* rock-salt ScN: PBEsol density of electronic states g(E) within roughly 0.4 eV on either side of the Fermi level 0.039 states/eV per atom, Hill shear modulus 167.8 GPa, Young's modulus E in the Hill approximation 399.3 GPa, c$_{11}$ 431.9 GPa, c$_{12}$ 106.2 GPa, c$_{44}$ 171.1 GPa
* Al$_{3}$Pb (Pm$\bar{3}$m): rSCAN (remark: doubtful) density of electronic states g(E) within roughly 0.4 eV on either side of the Fermi level 0.463 states/eV per atom
* SrAs (P$\bar{6}$2m): LDA (remark: doubtful) density of electronic states g(E) within roughly 0.4 eV on either side of the Fermi level 0.083 states/eV per atom
* Mg4Ni3AgSb4 (P-43m): LDA (remark: doubtful) density of electronic states g(E) within roughly 0.4 eV on either side of the Fermi level 0.340 states/eV per atom
* PdRh$_{3}$ (Pm$\bar{3}$m): r2SCAN density of electronic states g(E) within roughly 0.4 eV on either side of the Fermi level 1.604 states/eV per atom
* gamma TiAl: PBEsol density of electronic states g(E) within roughly 0.4 eV on either side of the Fermi level 0.878 states/eV per atom, direction-averaged Drude plasma frequency 4.914 eV, free-carrier plasma energy in the ab plane 5.083 eV, free-carrier plasma energy in the c direction 4.559 eV, ρ$_{0λ}$ averaged over transport directions 8.675 10⁻¹⁶ Ω m², bulk resistivity × MFP, basal plane 8.088 10⁻¹⁶ Ω m²
* Ag: PBEsol density of electronic states g(E) within roughly 0.4 eV on either side of the Fermi level 0.272 states/eV per atom, Hill shear modulus 37.46 GPa, Young's modulus E in the Hill approximation 101.7 GPa, c$_{11}$ 146.3 GPa, c$_{12}$ 105.9 GPa, c$_{44}$ 56.57 GPa [expt.: shear modulus = 30 GPa (polycrystal, annealed, commercial purity), Young's modulus = 79 GPa (fcc), C11 = 124 GPa (single crystal, 300 K), C12 = 91.5 GPa (single crystal, 293 K, ultrasonic), C44 = 46.1 GPa (A1, single crystal, 298 K, adiabatic)]
* ZrTiN$_{2}$ (P4/mmm), superlattice with a 1 + 1 repeat: PBE density of electronic states g(E) within roughly 0.4 eV on either side of the Fermi level 0.427 states/eV per atom